Simulation summary

Crystal	System	Theory	Remark	Cl(adsorbate)-Al(surface) bond distance [Å]	Vertical offset Δz from the highest non-H atom of the pre-adsorption surface [Å]
bare alpha-Al₂O₃ (0001)	Cl atom (bonded to Al of the surface; one of 2 alike) of reacted SiCl2 (split into Si (on O) and 2 × Cl (on Al)), coverage 0.73 per nm²	r2SCAN+rVV10	other products may be lower	2.11	2.6